Simulation summary

[r2SCAN+U] ZnInVO4 in C2/m: mean Bader atomic volume of zinc = 11.3 Å3, mean Bader atomic volume of indium = 11.1 Å3, mean Bader atomic volume of vanadium = 8.0 Å3, mean Bader atomic volume of oxygen = 12.8 Å3